## Pd₄Si(1 0 0) slab in P4/nbm, d_slab = 11.0 Å
HISS results
calculated bandgap: 0.00 eV

## Al₂GaCa₂ in C2/m, Zn_Ga, 1 of 6 replaced
PBEsol results
energy of substitution: 0.50 eV

## CuCo₂Ti₃(1 1 0) slab in P4/mmm, d_slab = 6.3 Å
r2SCAN results
remark: doubtful
work function: 4.08 eV

## SnIr in P3̄m1, Lu_Ir, 1 of 18 replaced
PBEsol results
a: 3.987 angstrom
cell parameter along the c axis: 5.663 angstrom
average nearest-neighbor distance at the 8-coordinate dopant site: 2.914 angstrom
lattice volume change on a per-atom basis: 1.516 %

## La₄BBrCl₄ in C2/m
PBEsol results
remark: without LO-TO splitting
highest-frequency Γ mode without LO–TO splitting: 375 cm-1

## Al₁₁FeLa in P1̄, neutral V_Al (next to 12 Al, 1 Fe and 1 La), 26-atom supercell, elemental reference states
PET-OMat-S (machine-learned potential) results
E_form: 0.93 eV

## SnCa₂Ba₄GeTe₈ in C2/m
r2SCAN results
calculated bandgap: 1.75 eV

## Cr₂Mo₃N₅ in P6̄m2
PBEsol results
DOS within ~0.4 eV of EF: 0.639 states/eV per atom

## Bi₂ZrHf₃P₂ in P3m1, Ta_Zr, 1 of 4 replaced
PET-MAD-S 1.6 (machine-learned potential) results
energy of substitution: 1.94 eV

## Sr2MgSb2 in Cmc21, (100) surface, 9.5 Å film
r2SCAN results
E_surf: 0.80 J/m2

## CrPt12Pd3 in P4/mmm, Fe substituting for Pt (site 2 of 5), 4.17% Fe
r2SCAN results
a: 3.916 angstrom
cell parameter along the c axis: 15.66 angstrom
average nearest-neighbor distance at the 12-coordinate dopant site: 2.745 angstrom
lattice volume change on a per-atom basis: -0.346 %

## Al₆MoZr in P4/mmm, neutral V_Mo, 32-atom supercell, elemental reference states
HSE06 results
remark: doubtful: it includes the strain energy of another functional's geometry
E_form: 1.61 eV

## V3Cr5 in Cmmm, neutral Cr vacancy (site 1 of 3), 32-atom cell
HSE12s results
remark: doubtful: the run may have ended in a false, metastable or unconverged electronic or spin state
DOS within ~0.4 eV of EF: 0.606 states/eV per atom

## B19 PdTi in Pmma, Hf_Ti, 1 of 16 replaced
SG4 results
remark: doubtful: it includes the strain energy of another functional's geometry
energy of substitution: -0.15 eV

## Cu₈Ag(101̄1) slab in R3̄, d_slab = 7.6 Å
r2SCAN+D4 results
DOS within ~0.2 eV of EF: 0.325 states/eV per atom

## Be₂RaP₂ in I4/mmm
r2SCAN results
V/N: 18.9 Å3/atom

## Mo₅WTa₆(0 0 1) slab in Immm, d_slab = 6.8 Å
r2SCAN results
DOS within ~0.2 eV of EF: 1.032 states/eV per atom

## U₃BaK₄O₁₂ in Im3̄m, N_O (next to 2 U), 1 of 24 replaced
LDA+U results
net spin magnetic moment per cell: 1 μ_B
maximum spin magnetic moment on a single atom: 0.580 μ_B

## Hf2ZrN2 in R3m
r2SCAN+D3(BJ)-ATM results
DOS within ~0.4 eV of EF: 0.569 states/eV per atom

## In₃Ag₅ in Cmmm, Au_Ag (site 1 of 3), 1 of 20 replaced
GAM results
DOS within ~0.4 eV of EF: 0.325 states/eV per atom

## Ti₆CBi₂ in I4/mmm
PBEsol results
a: 5.949 angstrom
cell parameter along the c axis: 8.330 angstrom
crystallographic density Dx: 8.081 g/cm³
average nearest-neighbor distance: 2.317 angstrom
minimum distance between any two atoms: 2.132 angstrom

## c-Zr₃N₄
r2SCAN0 results
calculated widest band gap in the vicinity of the Fermi level: 2.517 eV
calculated HOMO-LUMO gap: 2.517 eV
experiment: band gap = 1.6 eV (cubic Th3P4 type, direct; spectroscopy combined with theory, soft X-ray spectroscopy)

## GaMn₃(101̄0) slab in P6₃/mmc, d_slab = 4.4 Å
r2SCAN results
remark: not the ground state; doubtful: it includes the strain energy of another functional's geometry
E_surf: 1.90 J/m2

## NiCa₂ in Cmcm
HSE06 results
remark: doubtful: it includes the strain energy of another functional's geometry
formation energy per atom: -0.03 eV per atom

## Cu3AsS4 in I-42m, Pt substituting for Cu (site 1 of 2), 1 in 12
r2SCAN results
a: 5.295 angstrom
cell parameter along the c axis: 10.47 angstrom
average nearest-neighbor distance at the 4-coordinate dopant site: 2.321 angstrom
lattice volume change on a per-atom basis: 1.208 %

## LiCa2RuO6 in P21/c, neutral Ca vacancy, 40-atom cell
r2SCAN results
DOS within ~0.4 eV of EF: 0.341 states/eV per atom
degree of spin polarisation around EF: 44.72 %
net spin magnetic moment per cell: 1.983 μ_B
maximum spin magnetic moment on a single atom: 0.412 μ_B

## MoNb₂TaSe₈ in Pmm2
r2SCAN+rVV10 results
DOS within ~0.4 eV of EF: 0.569 states/eV per atom

## GaV₂C MAX phase(101̄0) slab, d_slab = 7.5 Å
r2SCAN results
work function: 4.19 eV

## Al₃Co₄Fe in P4/mmm, neutral Fe_Al (site 1 of 2), calculated in a cell of 32 atoms
PBEsol+DMFT results
largest persistent d-electron local moment in the paramagnet: 2.529 μ_B
maximum instantaneous local moment of a d shell: 2.753 μ_B

## Mg5Zn2In in Fmmm, neutral O interstitial, 32-atom cell, from the pure elements
vdW-DF results
remark: doubtful: it includes the strain energy of another functional's geometry
E_form: -4.70 eV

## Pt3Cu5 in Cmmm, Li substituting for Cu (site 1 of 3), 1 in 20
HSE06 results
energy of substitution: -0.48 eV

## BaHf3N4 in P63/mmc, P substituting for N (3-fold site), 1 in 24
PBEsol results
energy of substitution: 2.26 eV